{"formula": "zinc oxide ZnO", "case": "Ag-for-Zn substitution neighboring H in an interstitial position (Ag_{Zn}–H_{i}), charge +1, spin 1/2, about Cs symmetry, nucleus: Zn with 4 O at 1.94 to 2.01 Å, 3.03 Å from the atom with the most spin, mean of 2 alike", "xc": "PBEsol on HSE06 geometries", "remark": "sensitive to the k-mesh; the isotropic part lacks core polarization", "⁶⁷Zn Fermi contact parameter a [MHz]": -5.23, "axial hyperfine parameter b(⁶⁷Zn) (where A∥ = a + 2b) [MHz]": 1.34}
{"formula": "hexagonal La2O3", "sg": "P-3m1", "case": "Zn on La's site, charge -2, spin 1/2, about Cs symmetry, nucleus: Zn with 3 O at 2.13 to 2.14 Å, part of the defect and with the most spin", "xc": "r2SCAN on HSE06 geometries", "remark": "this charge is never the stable one; the isotropic part lacks core polarization", "⁶⁷Zn Fermi contact parameter a [MHz]": 887, "axial hyperfine parameter b(⁶⁷Zn) (where A∥ = a + 2b) [MHz]": 9.36}